{"formula": "free-standing (010) slab of polar orthorhombic (Pca21) Hf₀.₅Zr₀.₅O₂ with 8 cation layers", "case": "c-axis polarization, alternating hafnium and zirconium planes, uncovered surfaces", "xc": "r2SCAN+rVV10", "remark": "not checked against measurements", "surface formation energy (mean of both faces) [J m-2]": 2.20, "energy difference E − Em (m: bulk monoclinic P21/c phase) [meV per cation]": 495.0, "energy of the parent bulk crystal relative to the bulk monoclinic (P21/c) phase [meV per cation]": 38.7, "abs. face-to-face vacuum-level offset [eV]": 0.00}
{"formula": "free-standing (10-11) film of 6 cation layers cut from hexagonal (P-3m1) La2O3", "case": "clean slab, indexed to a 3.9 × 3.9 × 6.1 Å bulk cell", "xc": "LDA on r2SCAN+rVV10 geometries", "remark": "not checked against measurements", "surface formation energy (mean of both faces) [J m-2]": 1.32, "energy relative to the bulk hexagonal (P-3m1) phase [meV per cation]": 374.6, "abs. face-to-face vacuum-level offset [eV]": 0.01}
{"formula": "a free-standing (001) film of 6 cation layers cut from monoclinic (P21/c) HfO2", "case": "with 1 × (O replaced by 2 F) on each face per 26 Å² cell", "xc": "r2SCAN+rVV10", "remark": "not checked against measurements", "surface formation energy (mean of both faces, relative to the crystal and free HF and H2O at 0 K) [J m-2]": 0.18, "relative energy (references: monoclinic P21/c bulk, free HF and free H₂O, 0 K) [meV per cation]": 50.3, "total-energy change per oxygen atom of the bare film replaced by 2 F, with uptake of HF and release of H₂O (exothermic if negative) [eV]": -3.044, "abs. face-to-face vacuum-level offset [eV]": 0.00, "shift in bulk-based ionization potential from the bare-slab value (averaged over both surfaces) [eV]": -0.09}
{"formula": "Rh2Si", "sg": "Pnma", "case": "(111) surface, outer planes as cut: Si/Rh/Rh/Si at depths of 0.0/0.1/0.3/0.4 Å, axes: 5.5 × 3.9 × 7.4 Å", "xc": "r2SCAN+rVV10//rev-vdW-DF2", "remark": "not checked against measurements", "surface formation energy (at mid-range chemical potentials) [J m-2]": 2.73}
{"formula": "HfSi", "sg": "Pnma", "case": "(201)-oriented surface, outer planes as cut: Hf/HfSi/Si/Si at depths of 0.0/0.6/1.2/1.5 Å, axes: 6.9 × 3.8 × 5.2 Å", "xc": "RPBE//rev-vdW-DF2", "remark": "not checked against measurements", "surface formation energy [J m-2]": 2.11}
{"formula": "CoSi₂", "sg": "Fm3̄m", "case": "(210)-oriented surface, outer planes as cut: Si2/Co/Si2/Co at depths of 0.0/0.6/1.2/1.8 Å", "xc": "r2SCAN+rVV10//rev-vdW-DF2", "remark": "not checked against measurements", "surface formation energy (at mid-range chemical potentials) [J m-2]": 2.24}
{"formula": "freestanding (100)-oriented cubic fluorite CeO₂ (Fm-3m) film 2 cation layers thick", "case": "nothing adsorbed on either face", "xc": "one-shot HSE06 on r2SCAN+rVV10 orbitals and geometries", "remark": "not checked against measurements; it may have no barrier to the lower form; only metastable", "surface formation energy (mean of both faces) [J m-2]": 1.67, "energy relative to the bulk cubic (fluorite, Fm-3m) phase [meV per cation]": 1537.9}
{"formula": "substrate-free ZrO₂ film 5 cation layers thick, cut parallel to the (1̄11) plane of the monoclinic P21/c crystal", "case": "each surface carrying 1 added NH₃ per 44 Å²", "xc": "r2SCAN on r2SCAN+rVV10 geometries", "remark": "not checked against measurements", "surface formation energy (mean of both faces, relative to the crystal and free NH3 at 0 K) [J m-2]": 0.74, "E − E_ref (ref.: bulk monoclinic P21/c with isolated NH₃ at 0 K) [meV per cation]": 204.3, "integral adsorption energy per NH₃, starting from the uncovered film (negative for exothermic uptake) [eV]": -1.115}
{"formula": "VSi₂", "sg": "P6₂22", "case": "(101̄3)-oriented surface, outer planes as cut: Si/V2/Si/Si2 at depths of 0.0/0.3/0.7/1.0 Å", "xc": "optB88-vdW//rev-vdW-DF2", "remark": "not checked against measurements", "surface formation energy (at mid-range chemical potentials) [J m-2]": 2.64}
{"formula": "PtSi", "sg": "Pnma", "case": "(201) surface, outer planes as cut: Pt/Si/Si/Pt at depths of 0.0/0.3/0.6/0.9 Å, axes: 5.7 × 3.6 × 6.0 Å", "xc": "RPBE//rev-vdW-DF2", "remark": "not checked against measurements", "surface formation energy [J m-2]": 1.27}
{"formula": "5-cation-layer free-standing (100) slab of α-PbO₂-structured TiO₂ (Pbcn)", "case": "clean slab, indexed to a 4.5 × 5.5 × 4.9 Å bulk cell", "xc": "HSE06 on r2SCAN+rVV10 geometries", "remark": "not checked against measurements", "surface formation energy (mean of both faces) [J m-2]": 1.29, "abs. face-to-face vacuum-level offset [eV]": 0.00}
{"formula": "isolated slab of 10 cation layers cleaved from bulk α-Al₂O₃ (corundum, R3̄c) along the (112̄0) plane", "case": "clean slab, indexed to a 4.8 × 4.8 × 13.0 Å bulk cell", "xc": "PBEsol on r2SCAN+rVV10 geometries", "remark": "not checked against measurements", "surface formation energy (mean of both faces) [J m-2]": 2.16, "energy relative to the bulk α (corundum, R-3c) phase [meV per cation]": 239.4, "abs. face-to-face vacuum-level offset [eV]": 0.00}
{"formula": "NiAl", "sg": "Pm-3m", "case": "(110) surface, unreconstructed", "xc": "LDA on rescaled PBEsol geometries", "remark": "not checked against measurements", "surface formation energy [J m-2]": 1.89}
{"formula": "WAl5", "sg": "P6322", "case": "(0001) surface, outer planes as cut: Al3/Al2W/Al3/Al2W at depths of 0.0/2.2/4.4/6.6 Å", "xc": "rev-vdW-DF2", "remark": "not checked against measurements", "surface formation energy (at mid-range chemical potentials) [J m-2]": 1.37, "surface formation energy (Al-poor limit) [J m-2]": 1.45, "surface formation energy (Al-rich limit) [J m-2]": 1.30}
{"formula": "freestanding MgO thin film with (100) surfaces and 8 cation layers derived from the Fm-3m rocksalt structure", "case": "2×2 slab model with a 35 Å² cross section, 2 HCl added to each of its two faces", "xc": "r2SCAN on r2SCAN+rVV10 geometries", "remark": "not checked against measurements", "surface formation energy (mean of both faces, relative to the crystal and free HCl at 0 K) [J m-2]": 0.37, "energy relative to the bulk rock salt (Fm-3m) phase and free HCl at 0 K [meV per cation]": 50.2, "integral adsorption energy per HCl, starting from the uncovered film (negative for exothermic uptake) [eV]": -0.799}
{"formula": "NbAl3", "sg": "I4/mmm", "case": "(213) surface, outer planes as cut: Al/Al/Nb/Al at depths of 0.0/0.4/0.7/1.1 Å, axes: 3.8 × 3.8 × 8.6 Å", "xc": "optB88-vdW//rev-vdW-DF2", "remark": "not checked against measurements", "surface formation energy (at mid-range chemical potentials) [J m-2]": 1.84}